Computed values

With DFT (r2SCAN), we obtain for Mg2Rh2Zn3 (space group C2/m) a width of hyperbolic range of 0.00 eV and a mean interband ε2 from 800 to 2500 nm of 37. Calculations on ThCr2Si2-type BaPd2As2 (space group I4/mmm) with DFT (r2SCAN) yield a mean Bader basin volume (Ba) of 24.5 Å³, a mean Bader basin volume (Pd) of 19.5 Å³ and a mean Bader basin volume (As) of 21.5 Å³. Calculations on C4H4ClCuN2S (space group P-1) with r²SCAN+rVV10 yield a shear modulus of 9.0 GPa, a Young's modulus of 23.5 GPa, a Poisson ratio of 0.31, a density of 2.30 g/cm³, a hydrostatic bulk modulus of 17.4 GPa and a universal anisotropy index of 2.0. Calculations on Rh2FeGa (space group P4/mmm) with DFT (r2SCAN) yield a mean Bader basin volume (Rh) of 16.2 Å³, a mean Bader basin volume (Fe) of 10.0 Å³ and a mean Bader basin volume (Ga) of 10.9 Å³. Calculations on KBaPdH3 (space group P63/mmc) with r²SCAN shifted to the HSE06 gap yield a refractive index at 589 nm (across c) of 2.37 and a refractive index at 589 nm (along c) of 2.64. With DFT (r2SCAN), we obtain for LaCm3(PO4)4 (space group Cm) a sizes of spin moments (with spin-orbit coupling, Cm) of 6.31 μB and a net spin moment (with spin-orbit coupling) of 6.84 μB per formula unit. Calculations on Rb2CeSnS4 (space group P2/m) with r²SCAN+rVV10 yield a distance to the next valence band of 1.38 eV. Calculations on SrZn2Ga (space group Amm2) with DFT (r2SCAN) yield an interband ε2 (3 eV) of 12 and an interband ε2 (5 eV) of 4.2. Calculations on CuPuBr5 (space group C2/c) with r²SCAN+U+rVV10 yield an other spins edge below the valence band top of 0.22 eV and an other spins edge above the conduction band bottom of 1.55 eV. Calculations on Zr6NiSi2 (space group P-62m) with DFT (r2SCAN) yield a formation energy of -0.59 eV/atom. Calculations on Y3Au4Si4 (space group Immm) with DFT (r2SCAN) yield a nearest neighbours (Si–Si) of 2.34 Å, a nearest neighbours (Au–Si) of 2.39 Å, a nearest neighbours (Y–Au) of 3.12 Å and a nearest neighbours (Y–Si) of 3.14 Å. With DFT (r2SCAN), we obtain for InGa2CrSe6 (space group C2/c) a mean Bader basin volume (In) of 16.7 Å³, a mean Bader basin volume (Ga) of 14.7 Å³, a mean Bader basin volume (Cr) of 11.3 Å³ and a mean Bader basin volume (Se) of 30.1 Å³. Calculations on MoCoNi6 (space group Amm2) with DFT (r2SCAN) yield an elastic constant (C11) of 304 GPa, an elastic constant (C12) of 194 GPa, an elastic constant (C13) of 201 GPa, an elastic constant (C22) of 300 GPa, an elastic constant (C23) of 183 GPa and an elastic constant (C33) of 298 GPa. Calculations on Ca2Ni4GaGe3 (space group P-4m2) with DFT (r2SCAN) yield a permittivity at 633 nm (ε1) of -8.6 and a permittivity at 633 nm (ε2) of 14. Calculations on CsLaTe2 (space group R-3m) with r²SCAN+rVV10 yield a mean electron effective mass of 0.56 m_e. Calculations on Ba3Sr4Ca5 (space group P-1) with DFT (r2SCAN) yield an elastic constant (C45) of 0.5 GPa, an elastic constant (C46) of -0.5 GPa and an elastic constant (C56) of -0.1 GPa.